First-principles data

Cu16Cd7ZnO32 [I-4]; r²SCAN+U; K_0: 149 GPa
monoclinic PdFe3Sb8 [P2/m]; r2SCAN; K_0: 84 GPa
hexagonal Al2RaO4 [P6322]; r²SCAN+rVV10; K_0: 96 GPa
Y3Rh7As4 [C2/m]; r2SCAN; K_0: 163 GPa
orthorhombic OsRu2CeB2 [Cmmm]; r2SCAN; K_0: 251 GPa
Ni2TiAl [Fm-3m]; r2SCAN; K_0: 181 GPa
Cd4GeSe6 [Cc]; r²SCAN+rVV10; K_0: 38 GPa
orthorhombic Bi2GeO5 [Cmc21]; r²SCAN+rVV10; K_0: 80 GPa
tetragonal Cd2SiS4 [I-4]; r2SCAN; K_0: 38 GPa
orthorhombic Zn2CuGd [Cmcm]; r2SCAN; K_0: 85 GPa
monoclinic Ta2Ti3C4 [C2/m]; r2SCAN; K_0: 235 GPa
rhombohedral Ta11CaN12 [R32]; r2SCAN; K_0: 321 GPa
monoclinic ZnCu16Sr7O24 [Cm]; r²SCAN+U; K_0: 101 GPa
tetragonal Dy5BS4 [I4/m]; r2SCAN; K_0: 96 GPa
cubic Al7Cr [Fm-3m]; r2SCAN; K_0: 96 GPa
orthorhombic GaFeY [Imma]; r2SCAN; K_0: 84 GPa